According to r2SCAN-L, V$_{4}$MnMo$_{3}$ (P4/mmm) (ordering with P4/mmm symmetry, 33% of pairs unlike) (remark: doubtful: it includes the strain energy of another functional's geometry) has a relative energy vs. Im-3m ordering of -3.839 meV per atom.